Computed values

AlGa₂B₃As₆ (space group P3m1, trigonal) by PBE+D3(BJ) -> E_form 0.17 eV atom⁻¹
SnCO4 (space group C2) by PBE -> E_form -1.17 eV atom⁻¹
Al₂Ga₂PN₃ (space group Amm2, orthorhombic), Amm2 atomic arrangement by LDA (remark: doubtful: it includes the strain energy of another functional's geometry) -> E_form -0.92 eV atom⁻¹
SbNbSe4 (space group P-6m2) by PBE+D3(BJ) -> E_form -0.37 eV atom⁻¹
WVSe₄ (space group Cmmm, orthorhombic) by MACE-MPA-0 (machine-learned potential) -> E_form -0.33 eV atom⁻¹
Eu2Cu6Si5 (space group I4/mmm) by PBE+U -> E_form -0.30 eV atom⁻¹
BiLiO₂ (space group P-6m2, hexagonal) by SevenNet-0+D3(BJ) (machine-learned potential) -> E_form -1.46 eV atom⁻¹
Nb₂S₃Se (space group P3m1, trigonal) by optB88-vdW -> E_form -1.16 eV atom⁻¹
HfVTi2O8 (space group Cmm2) by PBEsol -> E_form -3.05 eV atom⁻¹
ZrHf₂GeO₈ (space group Cmmm, orthorhombic) by PBEsol -> E_form -3.05 eV atom⁻¹
CrKRb₂F₇ (space group P4/mbm, tetragonal) by PBE+U -> E_form -2.95 eV atom⁻¹
bismuth telluride (Bi₂Te₃), free-standing 2D crystal by r²SCAN -> E_form -0.26 eV atom⁻¹
SnSi2CGe2 (space group P3m1) by r²SCAN -> E_form 0.25 eV atom⁻¹
Sn₄NiTm (space group Cmmm, orthorhombic) by PBE -> E_form -0.32 eV atom⁻¹
Au8TeS3Se4 (space group P3m1) by r2SCAN+D3(BJ) -> E_form 0.14 eV atom⁻¹
Pt₆CoTa₄Ge₂ (space group Pbam, orthorhombic) by PBE -> E_form -0.45 eV atom⁻¹
SbNbO4 (space group Cmmm) by WC (remark: doubtful: it includes the strain energy of another functional's geometry) -> E_form -2.00 eV atom⁻¹
SnSiO₄ (space group C2, monoclinic) by RPBE (remark: doubtful: it includes the strain energy of another functional's geometry) -> E_form -1.86 eV atom⁻¹
HfSiSe (space group P4/nmm) by LDA -> E_form -1.13 eV atom⁻¹
SnCdSeTe (space group P-6m2, hexagonal) by r2SCAN+rVV10 (remark: doubtful: it includes the strain energy of another functional's geometry) -> E_form -0.15 eV atom⁻¹
Al₂Ti₄CO (space group P-3m1, trigonal) by PBEsol -> E_form -1.16 eV atom⁻¹
Pb2Si4C5Ge (space group P3m1) by r²SCAN (remark: doubtful: it includes the strain energy of another functional's geometry) -> E_form 0.32 eV atom⁻¹
Al₃LuLa₂O₉ (space group Cmmm, orthorhombic) by SevenNet-0 (machine-learned potential) -> E_form -3.28 eV atom⁻¹
Ag₃Mn₄O₈ (space group Pmmn, orthorhombic) by PBE+U -> E_form -1.48 eV atom⁻¹
TaZr2TiO8 (space group C2/m) by MACE-MPA-0 (machine-learned potential) -> E_form -3.25 eV atom⁻¹
delta-tungsten mononitride (space group P-6m2, hexagonal) by PET-MAD-S 1.6 (machine-learned potential) -> E_form -0.19 eV atom⁻¹; vs experiment: formation enthalpy -24.5 kJ/mol (δ, WC-type, 298 K)
CoRu (space group Pm-3m, cubic) by PBEsol -> E_form 0.35 eV atom⁻¹
Ta2Te3Se, sheet by PBE -> E_form -0.43 eV atom⁻¹
Pt₂Sn₂SSe₇ (space group P3m1, trigonal) by PBEsol (remark: doubtful: it includes the strain energy of another functional's geometry) -> E_form -0.34 eV atom⁻¹
BaB2SnO6 (space group R-3) by PBEsol -> E_form -2.46 eV atom⁻¹
β-quartz silica by LAK -> E_form -3.06 eV atom⁻¹; vs experiment: SiO2 (phase not stated): formation enthalpy -3.147 eV/atom (298 K)
WMoO6 (space group P4/mmm) by r²SCAN -> E_form -2.14 eV atom⁻¹